Computed values

3R beta-CuCNS [R3m], tungsten substitutional on copper, substitution level 1/8 | HSE06 | calculated gap between filled and empty levels 0.860 eV | net spin moment of the cell 1 μB | largest spin moment on one atom 0.208 μB
VCsS2O8 [P-3], neutral oxygen vacancy (2-fold site), supercell of 36 atoms | HISS | calculated gap between filled and empty levels 4.131 eV | net spin moment of the cell 6 μB | largest spin moment on one atom 1.662 μB
RbKS [Pnma], As substituting for S, 1 in 8 | WC | calculated gap between filled and empty levels 0.000 eV
CaBaGeS4 [P2_1/m], bromine substitutional on sulfur (site 1 of 3), substitution level 1/16 | PBEsol | calculated gap between filled and empty levels 0.246 eV
HfGeO4 [I41/a], W substituting for Ge, 1 in 4 | HISS | calculated gap between filled and empty levels 3.300 eV | net spin moment of the cell 2 μB | largest spin moment on one atom 1.038 μB
yttrium indium oxide (YInO3) [P6_3cm], nickel substitutional on indium, substitution level 1/6 | HSE06 | calculated gap between filled and empty levels 2.336 eV | net spin moment of the cell 3 μB | largest spin moment on one atom 2.063 μB
VZrAt6 [P-31m], neutral interstitial zirconium, supercell of 24 atoms | rev-vdW-DF2 (remark: doubtful: the moment doesn't fit the electron count, so bands are partly filled on this k-mesh) | calculated gap between filled and empty levels 0.000 eV
Hg5ZnTe6 [P3m1], In substituting for Hg (site 3 of 5), 1 in 15 | HSE06 | calculated gap between filled and empty levels 0.000 eV
tantalum phosphide (TaP) [I4_1md], tellurium substitutional on phosphorus, substitution level 1/18 | r²SCAN+rVV10 | calculated gap between filled and empty levels 0.000 eV
Sr2HgPBi [P-1] | HSE06 | calculated gap between filled and empty levels 0.171 eV
In2Zn2S5, neutral zinc vacancy (site 1 of 2) in a sheet, supercell of 36 atoms | AM05 | calculated gap between filled and empty levels 0.000 eV
CrSc3S6 [R-3], bromine substitutional on sulfur, doped with 16.7% bromine | HSEsol | calculated gap between filled and empty levels 1.706 eV | net spin moment of the cell 4 μB | largest spin moment on one atom 3.644 μB
ScVO4 [C2/c], In substituting for V, 1 in 4 | r²SCAN | calculated gap between filled and empty levels 0.850 eV
Na2SVO4F3 [P-1] | CAM-B3LYP | calculated gap between filled and empty levels 6.986 eV | largest spin moment on one atom 1.640 μB
Ga5N2As3 [C2], neutral interstitial gallium, supercell of 30 atoms | r²SCAN | calculated gap between filled and empty levels 0.000 eV
MgCd2Hg4Te7 [P1] | LDA | calculated gap between filled and empty levels 0.016 eV